{"compound": "Cu2ZnGeTe4", "space_group": "Ama2", "method": "hybrid DFT (HSE06)", "calculated VBM–CBM gap [eV]": 0.37}
{"compound": "TiPt2Al5", "space_group": "I4/mmm", "system": "uniaxial [100] strain of -1.2%", "method": "hybrid DFT (HSE06)", "calculated VBM–CBM gap [eV]": 0.00}
{"compound": "CaH2S2", "space_group": "P-3m1", "system": "fixed SrH2S2 cell", "method": "revPBE0", "calculated VBM–CBM gap [eV]": 5.59}
{"compound": "cubic Mg2Ge", "method": "DFT-PBEsol", "remark": "doubtful: the gap is so narrow that the bands may be crossed or inverted", "calculated VBM–CBM gap [eV]": 0.08, "lab value": "band gap 0.57 eV (CaF2 type, indirect, optical)"}
{"compound": "HCl", "space_group": "I4mm", "system": "at a pressure of 1.5 GPa", "method": "hybrid DFT (HSE06)", "calculated VBM–CBM gap [eV]": 6.42}
{"compound": "Nb2Co3Mo", "space_group": "R-3m", "method": "hybrid DFT (HSE06)", "calculated VBM–CBM gap [eV]": 0.00}
{"compound": "Ru4Ir5", "space_group": "I4/mmm", "method": "hybrid DFT (HSE06)", "calculated VBM–CBM gap [eV]": 0.00}
{"compound": "SbInPAs", "space_group": "R3m", "method": "vdW-DF-C09", "calculated VBM–CBM gap [eV]": 0.00}
{"compound": "6H-ZnS", "space_group": "P63mc", "system": "uniaxial [11-20] strain of +1.5%", "method": "MGGAC", "calculated VBM–CBM gap [eV]": 3.22, "lab value": "unstrained ZnS (6H, P63mc): band gap 3.84 eV"}
{"compound": "MoRuCoSi3", "space_group": "Pmm2", "method": "hybrid DFT (HSE06)", "calculated VBM–CBM gap [eV]": 0.00}
{"compound": "La4NiPdN4", "space_group": "Cmmm", "system": "+1.2% (001) biaxial strain", "method": "DFT (r2SCAN)", "calculated VBM–CBM gap [eV]": 0.00}
{"compound": "CsAlAsH", "space_group": "P3m1", "method": "DD-r2SCANH", "calculated VBM–CBM gap [eV]": 3.22}